Simulation summary

r²SCAN+rVV10 predicts that a top In atom (originally bonded to 6 F) carrying 2 tfac (the surface has 2 F fewer; tfac = trifluoroacetylacetonate) on (01-12) InF3 (surface area of 1.17 nm² per cell) (remark: a state may be metastable) has an In Bader charge of 2.20 e, a net Bader charge of all ligands of -1.30 e, a distance the In atom is displaced outwards of 0.19 angstrom, a shortest In–surface bond length of 2.07 angstrom and a number of bonds still linking the In atom to the surface of 4.